compound; symmetry; system; theory; remark; result; observed
Tl2MgSiSe4; I-42m, #121; -; HSE06 hybrid DFT; -; "density 5.916 g/cm³; mean distance to the nearest neighbour 2.579 Å; lattice constant a 8.151 Å; lattice constant c 6.566 Å; mean distance from the Se site to its 2 nearest neighbours 2.450 Å"; -
MgSiP2 (magnesium silicon phosphide); Cm, #8; -; r2SCAN meta-GGA; -; "density 2.265 g/cm³; mean distance to the nearest neighbour 2.289 Å; lattice constant a 12.71 Å; lattice constant b 3.780 Å; lattice constant c 7.042 Å; β of the conventional cell 97.80 °"; MgSiP2 (chalcopyrite, I-42d): density = 2.296 g/cm³ (X-ray)
PdHf; P4/nmm, #129; -; r2SCAN meta-GGA; -; "density 13.02 g/cm³; lattice constant a 3.402 Å; lattice constant c 6.279 Å; mean distance from the Hf site to its 14 nearest neighbours 3.098 Å"; -
La2S3 (lanthanum sulfide); C2/c, #15; -; r2SCAN meta-GGA; -; "density 3.943 g/cm³; mean distance to the nearest neighbour 2.850 Å; lattice constant a 7.605 Å; lattice constant b 12.14 Å; lattice constant c 7.252 Å; β of the conventional cell 109.8 °"; La2S3 (cubic, I-43d): density = 4.9 g/cm³ (298 K)
Cu3KO2; P-3m1, #164; -; HSE06 hybrid DFT; -; "density 3.639 g/cm³; mean distance to the nearest neighbour 2.090 Å; lattice constant a 5.217 Å"; -
CdHg2BeS4; Cm; -; HSE06 hybrid DFT; -; "density 6.028 g/cm³; mean distance to the nearest neighbour 2.325 Å; lattice constant a 13.27 Å; lattice constant b 3.946 Å; lattice constant c 6.930 Å; β of the conventional cell 98.86 °"; -
PdCr4; Fmmm, #69; -; DFT (PBEsol); -; "density 8.742 g/cm³; mean distance to the nearest neighbour 2.404 Å; lattice constant a 2.884 Å; lattice constant b 4.108 Å; lattice constant c 20.17 Å; mean distance from the Cr site to its 14 nearest neighbours 2.644 Å"; -
Ga2ZnCuSr; I-4m2, #119; -; r2SCAN meta-GGA; -; "density 6.059 g/cm³; mean distance to the nearest neighbour 2.681 Å; lattice constant a 4.335 Å; lattice constant c 10.38 Å; mean distance from the Cu site to its 4 nearest neighbours 2.517 Å"; -
BaFCl; P4/nmm; -; DFT (PBEsol); -; "density 4.711 g/cm³; mean distance to the nearest neighbour 2.806 Å; lattice constant a 4.344 Å; lattice constant c 7.165 Å; mean distance from the Ba site to its 4 nearest neighbours 2.623 Å"; density = 4.51 g/cm³ (tetragonal, 291 K), a = 4.391 Å (PbFCl type)
Cr2O; P-3m1, #164; -; r2SCAN meta-GGA; "not the ground state; doubtful"; "density 7.065 g/cm³; mean distance to the nearest neighbour 2.037 Å; lattice constant a 2.555 Å; lattice constant c 4.989 Å; mean distance from the Cr site to its 3 nearest neighbours 2.037 Å"; -
zinc-blende SiGe; F-43m; +1.5% uniaxial strain along [110]; HSE06 hybrid DFT; -; "density 3.875 g/cm³; mean distance to the nearest neighbour 2.405 Å; shortest distance from Ge to its first shell of neighbours 2.405 Å; longest distance from Ge to its first shell of neighbours 2.418 Å; mean transverse strain -0.285 %"; -
MgZnS2; P-4m2; -; r2SCAN meta-GGA; -; "density 3.036 g/cm³; mean distance to the nearest neighbour 2.372 Å; lattice constant a 3.896 Å; lattice constant c 5.540 Å; shortest distance from Zn to another atom 2.352 Å"; -
CdZn5Se6; P31m, #157; -; r2SCAN meta-GGA; -; "density 5.337 g/cm³; mean distance to the nearest neighbour 2.466 Å; lattice constant a 7.023 Å; lattice constant c 6.652 Å; mean distance from Cd to its 4 nearest neighbours 2.637 Å; mean distance from Zn to its 4 nearest neighbours 2.459 Å"; -
InPdTi; Cmcm, #63; -; r2SCAN meta-GGA; -; "density 8.586 g/cm³; mean distance to the nearest neighbour 2.771 Å; lattice constant a 4.286 Å; lattice constant b 11.44 Å; lattice constant c 4.246 Å; mean distance from the Ti site to its 13 nearest neighbours 2.989 Å"; -
Gd2MnFe2; Immm; -; DFT (PBEsol); -; "density 9.407 g/cm³; mean distance to the nearest neighbour 2.503 Å; lattice constant a 3.737 Å; lattice constant b 5.083 Å; lattice constant c 8.942 Å; mean distance from the Fe site to its 10 nearest neighbours 2.705 Å"; -
fluorite-type PtGa2; Fm-3m; +2% uniaxial strain along [001]; r2SCAN meta-GGA; -; "density 10.62 g/cm³; mean distance to the nearest neighbour 2.571 Å; shortest distance from Pt to its first shell of neighbours 2.571 Å; longest distance from Pt to its first shell of neighbours 2.571 Å; mean transverse strain -0.906 %"; -